{"compound": "stepped 4H-SiC(0001) surface with bilayer steps, H-terminated except at the reaction site", "system": "reaction SiHCl(g) → SiHCl* (addition to dangling bonds; the Si atom bridges the two sites) at an atom of a step's edge and a top atom bonded to it (bare C and bare Si), 2.62 nm² cell", "method": "r²SCAN+rVV10", "interatomic distance of the newly created Si-C bond in the reaction product [Å]": 1.91, "Si-Si bond length of the newly formed bond in the product [Å]": 2.25}